Calculated properties

When Al on Hf's site next to Ta on Hf's site in monoclinic HfO2 (P21/c) (charge +1, spin 1/2, about C1 symmetry, nucleus: O with 1 Al at 1.84 Å and 2 Hf at 2.04 to 2.14 Å, 2.64 Å from the atom with the most spin) is calculated with r²SCAN on HSE06 geometries (remark: a lower, rearranged state exists; in a test radical the isotropic part was over 25% off the all-electron value), the ¹⁷O hyperfine coupling (Axx + Ayy + Azz)/3 is -12.8 MHz and the axial component of the ¹⁷O hyperfine tensor, (A∥ − A_iso)/2 is -11.5 MHz. When the La–vacancy complex (La_{Al}–Va_{O}) in alpha-aluminum(III) oxide (charge +1, spin 1/2, about C1 symmetry, nucleus: O with 4 Al at 1.92 to 2.00 Å, 4.25 Å from the atom with the most spin) is calculated with DFT-HSE06, the ¹⁷O hyperfine coupling (Axx + Ayy + Azz)/3 is -17.8 MHz, the axial component of the ¹⁷O hyperfine tensor, (A∥ − A_iso)/2 is -2.86 MHz, the electric quadrupole interaction constant eQV_zz/h of O-17 is 2.94 MHz, the asymmetry of the EFG tensor is 0.27, the Voronoi atomic spin population ρ is 0.023 electrons and the net s-electron spin within the atom's projector augmented-wave sphere is 0.002 electrons. When the Ga–S complex (Ga_{Si}–S_{O}) in low quartz (silicon(IV) oxide) (charge +2, spin 1/2, about C1 symmetry, nucleus: O with 2 Si at 1.60 to 1.64 Å, 2.99 Å from the atom with the most spin) is calculated with r²SCAN on HSE06 geometries (remark: in a test radical the isotropic part was over 25% off the all-electron value), the ¹⁷O hyperfine coupling (Axx + Ayy + Azz)/3 is -11.5 MHz and the axial component of the ¹⁷O hyperfine tensor, (A∥ − A_iso)/2 is -2.38 MHz. When the Hf–Nb complex (Hf_{Zr}–Nb_{Zr}) in monoclinic zirconium(IV) oxide (P21/c) (charge -1, spin 1, about C1 symmetry, nucleus: O with 2 Zr at 2.14 to 2.23 Å, 1 Hf at 2.19 Å and 1 Nb at 2.23 Å, 2.23 Å from the atom with the most spin) is calculated with DD-PBE0 on HSE06 geometries, the ¹⁷O hyperfine coupling (Axx + Ayy + Azz)/3 is 1.38 MHz, the axial component of the ¹⁷O hyperfine tensor, (A∥ − A_iso)/2 is -1.63 MHz, the electric quadrupole interaction constant eQV_zz/h of O-17 is -0.84 MHz and the Voronoi atomic spin population ρ is 0.061 electrons. We ran DD-PBE0 on HSE06 geometries on the Be–H complex (Be_{Ga}–H_{i}) in β-gallium sesquioxide (charge +1, spin 1/2, on the Ga site with 4 O at a mean 1.84 Å, about C1 symmetry, nucleus: O with 1 Be at 1.73 Å and 2 Ga at 1.93 to 2.11 Å, with the most spin) and found that its ¹⁷O hyperfine coupling (Axx + Ayy + Azz)/3 is -69.2 MHz, its axial component of the ¹⁷O hyperfine tensor, (A∥ − A_iso)/2 is -116 MHz, its electric quadrupole interaction constant eQV_zz/h of O-17 is -10.2 MHz and its Voronoi atomic spin population ρ is 0.747 electrons. We ran PBEsol on HSE06 geometries on Co on Ti's site in anatase TiO2 (I41/amd) (charge -2, spin 3/2, about C2 symmetry, nucleus: O with 2 Ti at 1.86 to 1.87 Å and 1 Co at 2.13 Å, 2.13 Å from the atom with the most spin, mean of 2 alike) (remark: another electronic state than HSE06's) and found that its ¹⁷O hyperfine coupling (Axx + Ayy + Azz)/3 is -11.7 MHz, its axial component of the ¹⁷O hyperfine tensor, (A∥ − A_iso)/2 is -3.32 MHz, its electric quadrupole interaction constant eQV_zz/h of O-17 is 1.16 MHz and its Voronoi atomic spin population ρ is 0.077 electrons. When the Ga–F complex (Ga_{In}–F_{i}) in bixbyite diindium trioxide (charge 0, spin 1/2, on the In site with 6 O at a mean 2.18 Å, about C1 symmetry, nucleus: O with 1 Ga at 1.95 Å and 2 In at 2.24 to 2.32 Å, with the most spin) is calculated with r²SCAN on HSE06 geometries (remark: in a test radical the isotropic part was over 25% off the all-electron value), the ¹⁷O hyperfine coupling (Axx + Ayy + Azz)/3 is -100 MHz and the axial component of the ¹⁷O hyperfine tensor, (A∥ − A_iso)/2 is -120 MHz. When the F–Mg complex (F_{O}–Mg_{Hf}) in ordered Hf0.5Zr0.5O2 (Pc) (polar orthorhombic phase, Hf and Zr in alternate (001) planes, charge 0, spin 1/2, on the O site with 1 Hf and 2 Zr at a mean 2.11 Å, about C1 symmetry, nucleus: O with 2 Hf at 2.02 to 2.21 Å and 1 Zr at 2.17 Å, 2.6 Å from the atom with the most spin) is calculated with DD-PBE0 on HSE06 geometries (remark: this charge is never the stable one), the ¹⁷O hyperfine coupling (Axx + Ayy + Azz)/3 is -13.1 MHz, the axial component of the ¹⁷O hyperfine tensor, (A∥ − A_iso)/2 is -13.2 MHz, the electric quadrupole interaction constant eQV_zz/h of O-17 is 1.77 MHz and the Voronoi atomic spin population ρ is 0.076 electrons.